compound  symmetry  functional  cell volume per atom [Å³/atom]
monoclinic Zr2TeO6  P2_1/c, monoclinic  r²SCAN  13